Calculated properties

DFT-r2SCAN run on SnO2 (P42/mnm) with Br on 3.12% of the O sites (1.7×10²¹ cm⁻³), periodic array of neutral dopants, at the undoped r2SCAN lattice, site symmetry m, no spin-orbit coupling (remark: the same calculation in HSE06 missed its lab check; another form is close in energy, and other methods may prefer it) finished: calculated ΔE_g on doping (host-like band edges) = 0.006 eV
LAK on r2SCAN geometries run on InAs (F-43m) with Se on 3.12% of the As sites (5.6×10²⁰ cm⁻³), periodic array of neutral dopants, at the undoped r2SCAN+rVV10 lattice, no spin-orbit coupling (remark: the same calculation in HSE06 missed its lab check) finished: calculated ΔE_g on doping (host-like band edges) = -0.016 eV
DFT-r2SCAN run on zinc-blende SiC (3C, F-43m) with 3.12% In substitution on the C sublattice (1.5×10²¹ dopants/cm³), periodic dopants in charge state q = 0, undoped lattice parameters from r2SCAN, w/o SOC (remark: not checked against measurements) finished: calculated ΔE_g on doping (host-like band edges) = 0.323 eV
DFT-r2SCAN run on SiGe (F-43m) with C replacing 3.7% of the Si atoms (8.7×10²⁰ cm⁻³), ordered alloy, periodic dopants in charge state q = 0, undoped lattice parameters from r2SCAN, w/o SOC (remark: the same calculation in HSE06 missed its lab check; other states lie between the host-like edges) finished: calculated ΔE_g on doping (host-like band edges) = -0.021 eV